We ran rev-vdW-DF2 on IrCl(CO)<sub>3</sub>* → IrCl(CO)<sub>2</sub>* + CO* on the (110) face of IrAl, Al/Ir-terminated, with 5.9 Cl nm⁻² preadsorbed (1.02 nm² cell) (remark: the surface itself rearranges; the layer rearranges into a higher form than its reference, and a lower one may exist; further bonds break past the saddle) and found that its d(Ir–C) at the transition state for the bond being cleaved is 2.75 Å, its magnitude of the imaginary vibrational wavenumber at the saddle point, slab kept rigid is 27 1/cm, its net Bader charge of the adsorbate at the transition state is -1.15 e and its E<sub>ZPE</sub>(TS) − E<sub>ZPE</sub>(IS) is -0.02 eV. When the reaction Ir(cyclo[CCH2CH2CHCHCH2CH2CH])(MeCp)* → Ir(MeCp)* + cyclo[CCH2CH2CHCHCH2CH2CH]* on Ir(111) precovered with 3.7 N per nm² (1.61 nm² cell) is calculated with rev-vdW-DF2 (remark: DFT didn't follow the whole path), the d(Ir–C) at the transition state for the bond being cleaved is 2.76 Å, the magnitude of the imaginary vibrational wavenumber at the saddle point, slab kept rigid is 48 1/cm, the net Bader charge of the adsorbate at the transition state is -0.12 e and the E<sub>ZPE</sub>(TS) − E<sub>ZPE</sub>(IS) is -0.12 eV.